Computed values

1. Si(110) surface with all other sites capped by H, band of the bend of SiH bonded to three Si (4 modes per cell) at the reacting site after the step SiH3CH3(g) → SiH2CH3* + H* (at two bonded surface atoms (bare Si and bare Si)), cell area 1.3 nm²: rev-vdW-DF2 (remark: the product may have lower forms) harmonic wavenumber (intensity-weighted mean) 619 cm-1
2. reaction MoCp(CO)2(NO)* + H* → Mo(CO)2(NO)* + CpH* on Mo(321): optB88-vdW//rev-vdW-DF2 (remark: the same calculation in rev-vdW-DF2 missed its lab check; only an estimate, as no saddle converged; further bonds break past the saddle) activation barrier from the separately adsorbed reactants 1.50 eV
3. protolytic elimination of HF from IrF$_{6}$ + HCl to form IrClF$_{5}$ in the gas phase: PBE0-D3(BJ) on a saddle from the learned potential OrbMol-v2 (remark: not checked against measurements; DFT didn't confirm this saddle; strong spin-orbit coupling is left out) transition-state electronic energy relative to the separated reactants (quartet path, step 1 of 2) 22.6 kJ/mol
4. gaseous NiHBr⁻, doublet, anion of: bromohydridonickel: ωB97X-D3(BJ) Hirshfeld charge on the Ni atom -0.24 e, Hirshfeld charge on the H atom -0.24 e, Hirshfeld charge on the Br atom -0.52 e, Hirshfeld spin population on the Ni atom 1.01, Hirshfeld spin population on the H atom -0.01, Hirshfeld spin population on the Br atom 0.00